First-principles data

Q: What does PBE give for As1 Ga1 In1 N1 (No. 25)?
A: The formation energy from the elements is 0.0 eV atom⁻¹.

Task: estimate the revPBE+D3(BJ) result for In2 Na1 Sr1 (No. 225) (remark: doubtful: it includes the strain energy of another functional's geometry).
Answer: formation energy from the elements -0.3 eV atom⁻¹

Task: estimate the PBE+D3(BJ) result for ordered Ta0.5Nb0.5WS2Se2 (No. 6) (1/1 superlattice).
Answer: formation energy from the elements -0.9 eV atom⁻¹

Task: estimate the PBEsol result for C2 Si1 Ta1 (No. 186).
Answer: formation energy from the elements 0.1 eV atom⁻¹

Task: estimate the MACE-MPA-0 (machine-learned potential) result for ordered LaTeBr0.5Cl0.5 (No. 14) (2/2 superlattice).
Answer: formation energy from the elements -2.0 eV atom⁻¹

Q: What does LAK give for TaTiNb2Re4 (P2/m) (1 + 1 superlattice)?
A: The formation energy from the elements is -0.3 eV atom⁻¹.

Q: What does MS2 give for Hg1 Mg2 Pb1 Se4 (No. 156) (3/3 superlattice)?
A: The formation energy from the elements is -0.8 eV atom⁻¹.

Q: What does PBEsol give for ordered GaAl0.5In0.5NAs (No. 156) (1/1 superlattice)?
A: The formation energy from the elements is 0.0 eV atom⁻¹.